Simulation summary

Formula, Symmetry, Theory, Result
RuAgF₆, "P3̄1c, trigonal", SevenNet-0 (machine-learned potential), Voigt–Reuss–Hill shear modulus 6.34 GPa; isotropic Young's modulus in the Voigt–Reuss–Hill (VRH) scheme 15.75 GPa; C11 16.39 GPa; C12 5.10 GPa; C13 7.35 GPa; C33 20.38 GPa
TaTi₂NbAl₄, "I4/mmm, tetragonal", PET-OMAD-S (machine-learned potential), Voigt–Reuss–Hill shear modulus 60.31 GPa; isotropic Young's modulus in the Voigt–Reuss–Hill (VRH) scheme 156.1 GPa; highest Γ-point phonon frequency of the simulation cell 330.2 cm-1; TiNbAl₂–TaTiAl₂ mixing energy (P4/mmm endmembers as reference) 0.262 meV per atom; Poisson's ratio from the Hill-averaged bulk and shear moduli 0.294
CoGa₂, "P4/mmm, tetragonal", PET-OMat-S (machine-learned potential), Voigt–Reuss–Hill shear modulus 61.38 GPa; isotropic Young's modulus in the Voigt–Reuss–Hill (VRH) scheme 156.0 GPa; highest Γ-point phonon frequency of the simulation cell 312.1 cm-1; Poisson's ratio from the Hill-averaged bulk and shear moduli 0.271; polycrystalline longitudinal sound velocity 5.202 km/s; isotropic aggregate V_S 2.917 km/s
Pd₅Au₃, "Cmmm, orthorhombic", EAM (force field), Voigt–Reuss–Hill shear modulus 38.82 GPa; isotropic Young's modulus in the Voigt–Reuss–Hill (VRH) scheme 108.6 GPa; highest Γ-point phonon frequency of the simulation cell 179.6 cm-1; Poisson's ratio from the Hill-averaged bulk and shear moduli 0.399; polycrystalline longitudinal sound velocity 3.923 km/s; isotropic aggregate V_S 1.609 km/s